Simulation summary

Task: estimate the RPBE result for a (110) slab of Y2PdAu3 (space group P4mm) (remark: relaxed again to a volume 12% larger than its try's).
Answer: RPBE adsorption energy of O 0.03 eV, E_ads of CO (RPBE) -0.72 eV and RPBE adsorption energy difference ΔE_O − ΔE_CO 0.76 eV

Q: What does RPBE give for the (0001) surface of D019 Co3Pt (space group P63/mmc) (slab: large)?
A: The RPBE adsorption energy of O is 0.15 eV.

Task: estimate the RPBE result for a (100) slab of Ti7WN8 (space group Fm-3m).
Answer: RPBE adsorption energy of O -1.00 eV

Q: What does RPBE give for a (001) slab of MnCo5Pt4 (space group C2) (slab: large)?
A: The RPBE adsorption energy of O is 0.75 eV.

Q: What does RPBE give for a (100) slab of Mn11Ge8 (space group Pnma)?
A: The RPBE adsorption energy of O is -0.58 eV.

Q: What does RPBE give for a (111) slab of HoPt3 (space group Pm-3m)?
A: The RPBE adsorption energy of O is 0.53 eV, the E_ads of CO (RPBE) is -1.62 eV and the RPBE adsorption energy difference ΔE_O − ΔE_CO is 2.15 eV.

Task: estimate the RPBE result for a (011) slab of MnP-type PtGe (slab: large).
Answer: RPBE adsorption energy of O 1.22 eV, E_ads of CO (RPBE) -0.38 eV and RPBE adsorption energy difference ΔE_O − ΔE_CO 1.60 eV

Task: estimate the RPBE result for a (010) slab of Tl2Rh5O10 (space group P21/m) (remark: relaxed again to a volume 9% larger than its try's).
Answer: RPBE adsorption energy of O 3.22 eV, RPBE adsorption energy of Cl -0.11 eV and RPBE adsorption energy difference E_ads(O) − E_ads(Cl) 3.33 eV

Q: What does RPBE give for a (010) slab of Mn2FeRh3PdIn (space group Pmn21)?
A: The RPBE adsorption energy of O is 0.61 eV.

Q: What does RPBE give for a (001) slab of CsRbAg2PdTe3 (space group P21/m) (remark: relaxed again to a c axis 9% longer than its try's)?
A: The RPBE adsorption energy of O is 1.55 eV.

Task: estimate the RPBE result for the (110) surface of MnRh4Ga3 (space group Fd-3m) (slab: large).
Answer: RPBE adsorption energy of O 0.42 eV

Task: estimate the RPBE result for Mo3Ru (space group Pm-3n) (slab: large) (remark: −2.08 eV on another face).
Answer: RPBE adsorption energy of O -1.40 eV

Task: estimate the RPBE result for a (111) slab of C1b MnPtSb (slab: large).
Answer: RPBE adsorption energy of O 0.62 eV

Task: estimate the RPBE result for the (001) surface of K2MgAu9 (space group P2/m) (remark: relaxed again to a volume 8% larger than its try's).
Answer: RPBE adsorption energy of O 1.15 eV

Q: What does RPBE give for a (201) slab of LaPt3P (space group P4/nmm)?
A: The RPBE adsorption energy of O is 0.17 eV, the E_ads of CO (RPBE) is -1.07 eV and the RPBE adsorption energy difference ΔE_O − ΔE_CO is 1.24 eV.

Q: What does RPBE give for a (0001) slab of ScSe2 (space group P-3m1) (slab: large)?
A: The RPBE adsorption energy of O is 1.08 eV.

Q: What does RPBE give for a (010) slab of Na2PtCuSn2 (space group Cccm)?
A: The RPBE adsorption energy of O is 0.08 eV, the E_ads of CO (RPBE) is -0.25 eV and the RPBE adsorption energy difference ΔE_O − ΔE_CO is 0.33 eV.

Q: What does RPBE give for a (210) slab of TiB (space group Pnma)?
A: The RPBE adsorption energy of O is -2.19 eV.

Task: estimate the RPBE result for a (112) slab of Ba2Pd3PtTl2In2 (space group P-4m2).
Answer: RPBE adsorption energy of O 0.21 eV, E_ads of CO (RPBE) -1.06 eV and RPBE adsorption energy difference ΔE_O − ΔE_CO 1.27 eV

Q: What does RPBE give for a (010) slab of Co3NiPd2 (space group Pm) (slab: large)?
A: The RPBE adsorption energy of O is 0.33 eV.

Task: estimate the RPBE result for a (010) slab of YGe3 (space group Cmcm) (slab: large).
Answer: RPBE adsorption energy of O -1.71 eV

Q: What does RPBE give for a (131) slab of YNi15Sb4 (space group P4/m)?
A: The RPBE adsorption energy of O is -0.67 eV, the E_ads of CO (RPBE) is -1.80 eV and the RPBE adsorption energy difference ΔE_O − ΔE_CO is 1.13 eV.

Q: What does RPBE give for a (010) slab of ε-Cu3Sn (space group Cmcm)?
A: The RPBE adsorption energy of O is 1.18 eV.

Task: estimate the RPBE result for a (001) slab of FePd (space group P2/m) (slab: large).
Answer: RPBE adsorption energy of O 0.94 eV